First-principles data

| compound | symmetry | method | result |
|---|---|---|---|
| FeRbSe2 | C2/c | r2SCAN+SOC | magnetic anisotropy constant 0.061 MJ/m³; magnetic anisotropy energy 0.044 meV per magnetic atom |
| C14H12MnN2O4S | P-1 | r2SCAN+rVV10 | mean Bader charge (N) -1.34 e; mean Bader charge (H) 0.08 e; mean Bader charge (Mn) 1.57 e; mean Bader charge (C) 0.38 e; mean Bader charge (O) -1.29 e; mean Bader charge (S) 0.02 e |